DFT results

Task: estimate the HSE result for ZrNbC2 [R3m].
Answer: density of states within about 0.2 eV of the Fermi energy 0.416 states/eV per atom and avg. Fermi velocity vF 3.776 10⁵ m/s

Task: estimate the GGA-PBEsol result for Zr2Co2Cu [Immm].
Answer: density of states within about 0.2 eV of the Fermi energy 0.919 states/eV per atom, polycrystalline shear modulus in the Voigt-Reuss-Hill approximation 37.49 GPa, Young's modulus (Voigt–Reuss–Hill average) 104.6 GPa, Poisson's ratio (Voigt–Reuss–Hill average) 0.394, longitudinal wave velocity of the polycrystalline aggregate 5.149 km s⁻¹ and transverse acoustic velocity vT in polycrystalline form 2.150 km s⁻¹

Q: What does LAK give for Ti2FeIr2PdAl2 [P-4m2] (+2% biaxial strain parallel to (001))?
A: The density of states within about 0.2 eV of the Fermi energy is 0.444 states/eV per atom, the spin polarisation near the Fermi level is 16.95 % and the maximum spin magnetic moment on a single atom is 1.861 μB.

Q: What does HSE give for Ta2Ti3C2N3 [P3m1]?
A: The density of states within about 0.2 eV of the Fermi energy is 0.332 states/eV per atom, the spin polarisation near the Fermi level is 51.48 % and the maximum spin magnetic moment on a single atom is 0.601 μB.

Task: estimate the GGA-PBEsol result for Fe3In [Pm-3m].
Answer: density of states within about 0.2 eV of the Fermi energy 0.492 states/eV per atom, avg. Fermi velocity vF 3.124 10⁵ m/s, spin polarisation near the Fermi level -53.65 %, polycrystalline shear modulus in the Voigt-Reuss-Hill approximation 66.68 GPa, Young's modulus (Voigt–Reuss–Hill average) 177.1 GPa and second-order elastic constant C11 206.9 GPa

Task: estimate the HSE12 result for Sr2CuO3 [Immm] (ε_biax = +2.4% in the (001) plane, all other strains zero).
Answer: density of states within about 0.2 eV of the Fermi energy 0.080 states/eV per atom, energy relative to the unstrained structure 11.10 meV atom⁻¹ and average in-plane normal stress (+ tensile, − compressive) 4.831 GPa

Q: What does AM05 give for BaPt2Zn2 [I4/mmm]?
A: The density of states within about 0.2 eV of the Fermi energy is 0.389 states/eV per atom.

Task: estimate the LDA result for Tl3BiS4 [I4/mmm].
Answer: density of states within about 0.2 eV of the Fermi energy 0.420 states/eV per atom, polycrystalline shear modulus in the Voigt-Reuss-Hill approximation 18.49 GPa, Young's modulus (Voigt–Reuss–Hill average) 50.25 GPa, second-order elastic constant C11 106.7 GPa, second-order elastic constant C12 51.14 GPa and second-order elastic constant C13 36.50 GPa